Calculated properties

r2SCAN predicts that tetragonal Sr4Rh4PbSi3 (I4mm) has a softest optical mode frequency at q = 0 (negative if unstable) of 76.95 cm^-1.

PBEsol gives RhCuAs (F-43m) a softest optical mode frequency at q = 0 (negative if unstable) of 162.4 cm^-1.

PBEsol gives wolframite-type nickel molybdate (remark: not the ground state) a softest optical mode frequency at q = 0 (negative if unstable) of 113.1 cm^-1.

HSE06 gives orthorhombic TaSi (Cmcm) a softest optical mode frequency at q = 0 (negative if unstable) of 146.2 cm^-1.

PBEsol gives monoclinic AlGa2AsO7 (Cm) a softest optical mode frequency at q = 0 (negative if unstable) of 23.81 cm^-1, an average electronic part of the relative permittivity of 3.591 and an orientationally averaged refractive index in the long-wavelength limit of 1.895.

EDIP (force field) predicts that open-framework Si (Si24) (Cmcm) has a softest optical mode frequency at q = 0 (negative if unstable) of 17.46 cm^-1.

PET-OMat-S (machine-learned potential) gives monoclinic ZrTiTa4Mo6 (C2/m) (at a pressure of 7.5 GPa) a softest optical mode frequency at q = 0 (negative if unstable) of 108.1 cm^-1.

PET-OMAD-S (machine-learned potential) gives rhombohedral Rb4HgP2 (R-3m) a softest optical mode frequency at q = 0 (negative if unstable) of 35.26 cm^-1, a directionally averaged lattice thermal conductivity κ_L at 300 K of 0.709 W/(m K), a lattice thermal conductivity κ_⊥ (normal to c) at 300 K of 0.713 W/(m K), a lattice contribution to the c-axis thermal conductivity at 300 K of 0.702 W/(m K) and a mean κ_lat of the monoisotopic crystal at T = 300 K of 0.710 W/(m K).